| Compound | Method | Remark | Result |
|---|---|---|---|
| ZrC/3C-SiC(100) | r2SCAN with HSE06 band edges | this method failed its lab check | n-SBH 0.10 eV; p-SBH 2.12 eV |
| a-ZrO$_2$ with a Be$_3$Co overlayer | r2SCAN | a learned potential made the glass | work function of the separated electrode 3.971 eV; work of adhesion W$_{ad}$ for rigid separation 3.176 J m⁻² |